DFT results

single Ge_Al defect in the first atomic layer of RuAl(110) (Al/Ru termination) by BEEF-vdW on rescaled rev-vdW-DF2 geometries (remark: the same calculation in rev-vdW-DF2 missed its lab check on pure metals) → energy to replace one aluminum atom with germanium using the elemental solids as reservoirs -0.02 eV, impurity segregation energy, E(this site) − E(same site type 4.2 Å deep) -0.60 eV
Rh(110) slab with a single Ta-for-Rh substitution at 1.2 Å depth by BEEF-vdW on rescaled rev-vdW-DF2 geometries (remark: the same calculation in rev-vdW-DF2 missed its lab check on pure metals) → energy to replace one rhodium atom with tantalum using the elemental solids as reservoirs -2.31 eV, impurity segregation energy, E(this site) − E(same site type 5.2 Å deep) -0.19 eV
Au on W's site in amorphous W4N, mean over sites by r2SCAN (remark: not checked against measurements; a learned potential made the glass) → E_sub (vs. bulk Au and bulk W) 1.02 eV
P in place of one Rh atom 0.5 Å below the Si-terminated MnP-type RhSi(011) surface, axes b < a < c, P relaxes off the site by BEEF-vdW on rescaled rev-vdW-DF2 geometries (remark: the same calculation in rev-vdW-DF2 missed its lab check on pure metals) → substitution energy E_sub with PH3 gas minus 3/2 H2 as the P reservoir and solid Rh as the Rh reservoir 1.47 eV
I substituting for one Si atom at a depth of 0.4 Å in Si-terminated NbSi2(10-12), I moves off-site on relaxation by r2SCAN+rVV10 on rescaled rev-vdW-DF2 geometries (remark: the same calculation in rev-vdW-DF2 missed its lab check on pure metals) → energy to replace one silicon atom with iodine, referred to gaseous HI less half a molecule of H2 and to solid silicon -1.39 eV, impurity segregation energy, E(this site) − E(same site type 4.1 Å deep) -4.67 eV
Mg substituting for one Al atom at a depth of 1.1 Å in Al-terminated Al3Ti(110) by r2SCAN+rVV10 on rescaled rev-vdW-DF2 geometries (remark: the same calculation in rev-vdW-DF2 missed its lab check on pure metals) → energy to replace one aluminum atom with magnesium using the elemental solids as reservoirs 1.02 eV, impurity segregation energy, E(this site) − E(same site type 4.0 Å deep) -0.10 eV
tetragonal MoSi2(112) slab with one atom of its terminating Si plane replaced by Br, Br moves off-site on relaxation by BEEF-vdW on rescaled rev-vdW-DF2 geometries (remark: the same calculation in rev-vdW-DF2 missed its lab check on pure metals; metastable, as the impurity lies lower away from the site) → energy to replace one silicon atom with bromine, referred to gaseous HBr less half a molecule of H2 and to solid silicon -0.37 eV, impurity segregation energy, E(this site) − E(same site type 4.4 Å deep) -4.39 eV
Pt in place of one Si atom 3.3 Å below the Ni/Si-terminated NiSi(010) surface, axes b < a < c by r2SCAN+rVV10 on rescaled rev-vdW-DF2 geometries (remark: the same calculation in rev-vdW-DF2 missed its lab check on pure metals) → energy to replace one silicon atom with platinum using the elemental solids as reservoirs 1.00 eV, impurity segregation energy, E(this site) − E(same site type 5.0 Å deep) -0.61 eV
Si_Co antisite 0.7 Å below the Si-terminated CoSi2(111) surface by rev-vdW-DF2 (remark: this method missed its lab check on pure metals; the thin clean slab is slightly more stable with its upper planes slid) → Si-on-Co substitutional formation energy E_form with chemical potentials from the elemental solids (Co ferromagnetic) 0.99 eV, impurity segregation energy, E(this site) − E(same site type 3.8 Å deep) -0.90 eV
one Ru atom filling a single Al vacancy 4.1 Å beneath the Al/Co-terminated (110) facet of CoAl by r2SCAN+rVV10 on rescaled rev-vdW-DF2 geometries (remark: the same calculation in rev-vdW-DF2 missed its lab check on pure metals; the slab may have a lower magnetic state; magnetic, but relaxed without spin) → energy to replace one aluminum atom with ruthenium using the elemental solids as reservoirs 3.08 eV
Cu in place of one Pt atom 4.0 Å below the Si-terminated PtSi(011) surface, axes b < a < c by r2SCAN+rVV10 on rescaled rev-vdW-DF2 geometries (remark: the same calculation in rev-vdW-DF2 missed its lab check on pure metals) → energy to replace one platinum atom with copper using the elemental solids as reservoirs 1.56 eV
substitutional H at the Sc site 4.9 Å below the Al/Sc-terminated Al3Sc(111) surface, H sits at the side of the vacancy, whose formation is included by RPBE on rescaled rev-vdW-DF2 geometries (remark: the same calculation in rev-vdW-DF2 missed its lab check on pure metals) → substitution energy (H taken from gaseous ½ H2, Sc returned to solid Sc) 2.88 eV
Ti in place of one Co atom in the top plane of the ferromagnetic Co(0001) surface by rev-vdW-DF2 (remark: this method missed its lab check on pure metals) → Ti-on-Co substitutional formation energy E_form with chemical potentials from the elemental solids (Co ferromagnetic) -0.83 eV, impurity segregation energy, E(this site) − E(same site type 4.0 Å deep) -0.17 eV
W(100) slab with a single Ti-for-W substitution at 4.6 Å depth by rev-vdW-DF2 (remark: this method missed its lab check on pure metals) → energy to replace one tungsten atom with titanium using the elemental solids as reservoirs -0.47 eV
Cu(110) slab with a single Hf-for-Cu substitution at 3.7 Å depth by RPBE on rescaled rev-vdW-DF2 geometries (remark: the same calculation in rev-vdW-DF2 missed its lab check on pure metals) → energy to replace one copper atom with hafnium using the elemental solids as reservoirs 0.32 eV
Co/Si-terminated CoSi(100) with one Si atom in the outermost plane replaced by Nb by BEEF-vdW on rescaled rev-vdW-DF2 geometries (remark: the same calculation in rev-vdW-DF2 missed its lab check on pure metals; the clean slab may be magnetic) → energy to replace one silicon atom with niobium using the elemental solids as reservoirs 1.02 eV